Computed values

Calculations on sulfur at the sigma-3 (110) CSL twist boundary of body-centred cubic Mo (substituting on the most compressed Mo site, one solute atom per 0.84 nm²) with r²SCAN (remark: this method missed its lab check) yield a segregation energy relative to a substitutional site in bulk Mo (negative = favorable segregation) of 0.00 eV.
With PBEsol, we obtain for interfacial Ni at coincident Mo(001)/TiN(001) (one solute atom per 0.79 nm², matched at 8:9 surface cells, rotated by 45°, TiN strained by -0.7% and -0.7%) (remark: not checked against measurements; an idealized interface, with no sites tried inside the TiN) a lowest segregation energy, referenced to a substitutional site in bulk Mo (negative values favour segregation) of -2.54 eV.